DFT results

monoclinic Zr$_{2}$S$_{5}$ (space group P2$_{1}$/m, no. 11); r2SCAN+rVV10; formation energy -1.59 eV/atom
VBO4 (space group C2221), (011) surface; r2SCAN; surface energy 0.30 J/m2
AgSbTeSe (space group P3m1); r2SCAN+rVV10; net magnetic moment 0.00 μB/atom
orthorhombic InCoV$_{4}$CaSi (space group Pmma, no. 51); r2SCAN; largest atomic moment 0.97 μB; magnetisation 0.00 T; size of the spin polarisation at Fermi level 0.00 %; lead of parallel spins over the best other order -27 meV per magnetic atom
Fe3Co2Al3 (space group R3m); r2SCAN; bulk modulus 165 GPa
monoclinic IrYLaO$_{5}$ (space group C2/m, no. 12); r2SCAN; formation energy -2.69 eV/atom
tetragonal Cr$_{2}$Ho$_{2}$O$_{7}$ (space group I4$_{1}$/a, no. 88); r2SCAN+U; volume 11.0 Å³/atom
Cs4Ag2VPS8 (space group P-1); HSE06; volume 33.0 Å³/atom
monoclinic CrNb$_{3}$Sb$_{8}$ (space group Pm, no. 6); r2SCAN; largest atomic moment 3.08 μB; magnetisation 0.00 T; size of the spin polarisation at Fermi level 0.00 %; lead of parallel spins over the best other order -23 meV per magnetic atom
monoclinic Ag$_{3}$Ru$_{2}$As$_{5}$ (space group Pm, no. 6); r2SCAN+rVV10; net magnetic moment 0.00 μB/atom
hexagonal Mg$_{3}$O$_{2}$Se (space group P6$_{3}$/mcm, no. 193); r2SCAN+rVV10; density 2.88 g/cm³; energy above competing phases 347 meV/atom; cohesive energy 4.47 eV/atom
tetragonal Co$_{3}$Cu$_{2}$O$_{4}$ (space group I$\bar{4}$2m, no. 121); r2SCAN+U; net magnetic moment 0.00 μB/atom
LiV2OF7 (space group C2/m); r2SCAN+U+rVV10; bulk modulus 76 GPa
trigonal Pd$_{9}$V$_{2}$Ti (space group P$\bar{3}$m1, no. 164); r2SCAN; net magnetic moment 0.00 μB/atom
monoclinic WAlBa$_{3}$N$_{5}$ (space group P2$_{1}$/c, no. 14); r2SCAN; net magnetic moment 0.00 μB/atom
triclinic Cs$_{5}$CBr$_{4}$ (space group P$\bar{1}$, no. 2); r2SCAN; volume 40.8 Å³/atom
tetragonal VTi$_{2}$Sr$_{3}$N$_{6}$ (space group P4/nmm, no. 129); r2SCAN; density 4.79 g/cm³; energy above competing phases 46 meV/atom; cohesive energy 5.51 eV/atom; states at Fermi level 0.12 per eV per atom
orthorhombic BeCd$_{2}$HgTe$_{4}$ (space group Pmn2$_{1}$, no. 31); r2SCAN+rVV10; density 6.32 g/cm³; energy above competing phases 16 meV/atom; cohesive energy 2.56 eV/atom
hexagonal Mn$_{3}$TiZrSi (space group P6$_{3}$mc, no. 186), (11$\bar{2}$0) surface; r2SCAN; work function 3.84 eV
triclinic MoNa$_{4}$Se$_{5}$ (space group P$\bar{1}$, no. 2); r2SCAN; density 3.48 g/cm³; energy above competing phases 60 meV/atom; cohesive energy 3.20 eV/atom
tetragonal In$_{2}$MnV (space group P4/mbm, no. 127); r2SCAN; density 7.51 g/cm³; energy above competing phases 103 meV/atom; cohesive energy 3.20 eV/atom; states at Fermi level 0.35 per eV per atom
monoclinic Ti$_{2}$YO$_{5}$ (space group Cc, no. 9); r2SCAN+U; bulk modulus 135 GPa
hexagonal AgBaAs (space group P6$_{3}$/mmc, no. 194); GLLB-SC; theoretical band gap in GLLB-SC 0.34 eV
tetragonal In$_{3}$Rh (space group P4$_{2}$/mnm, no. 136); r2SCAN; bulk modulus 88 GPa